First-principles data

Compound & System & Method & Remark & Result \\
\hline
C-substituted InAlP$_2$ (P-4m2, 12.5% of the Al sublattice, dopant concentration 1.4×10²¹ cm⁻³) & ordered alloy, neutral dopant supercell, cell not relaxed after doping (undoped r2SCAN lattice), m site, no spin-orbit & TASK on r2SCAN geometries & not checked against measurements; another form is close in energy, and other methods may prefer it & shift of the conduction band edge on doping (aligned at the host's cores) 0.185 eV; spectral weight kept by the conduction band edge 67 %; share of the conduction band edge on C 0.7 %; spin splitting of the conduction band edge (minority minus majority) 0.037 eV \\
γ-InSe:N (R3m) with 2% of Se replaced by N (3.4 × 10^20 cm^-3) & bulk vdW solid, neutral dopant array, 3-fold In-coordinated site in the lower half of the layer (z), undoped-host lattice parameters from r2SCAN+rVV10, site point group 3m, SOC off & LAK on r2SCAN+rVV10 geometries & not checked against measurements; another form is close in energy, and other methods may prefer it; its carriers are neither clearly free nor bound & shift of the conduction band edge on doping (aligned at the host's cores) -0.047 eV; spectral weight kept by the conduction band edge 98 %; share of the conduction band edge on N 0.9 %; spin splitting of the conduction band edge (minority minus majority) 0.019 eV \\
diamond (Fd-3m) with 0.781% of the C atoms replaced by Al (1.4×10²¹ cm⁻³) & periodic neutral impurities, r2SCAN lattice of the undoped host, spin-orbit coupling neglected & LAK on r2SCAN geometries & not checked against measurements; its carriers are neither clearly free nor bound & shift of the conduction band edge on doping (aligned at the host's cores) 0.039 eV; spectral weight kept by the conduction band edge 96 %; share of the conduction band edge on Al 1.3 %; spin splitting of the conduction band edge (minority minus majority) 0.010 eV \\
S-doped InGaZnO$_4$ (R3m, 2.78% of O sites substituted, 1.4×10²¹ cm⁻³) & layered crystal, Ga and Zn never sharing a layer, neutral dopant supercell, m site bonded to 1 Ga and 3 Zn, cell not relaxed after doping (undoped r2SCAN lattice), no spin-orbit & HSE06 on r2SCAN geometries & not checked against measurements; another form is close in energy, and other methods may prefer it & shift of the conduction band edge on doping (aligned at the host's cores) 0.082 eV; spectral weight kept by the conduction band edge 97 %; share of the conduction band edge on S 1.3 % \\
Si (Fd-3m) doped with 0.781 at.% substitutional Cd (3.9×10²⁰ cm⁻³) & periodic neutral impurities, r2SCAN lattice of the undoped host, spin-orbit coupling neglected & LAK on r2SCAN geometries & not checked against measurements; its carriers are neither clearly free nor bound & shift of the conduction band edge on doping (aligned at the host's cores) 0.033 eV; spectral weight kept by the conduction band edge 98 %; share of the conduction band edge on Cd 0.6 %; spin splitting of the conduction band edge (minority minus majority) 0.009 eV \\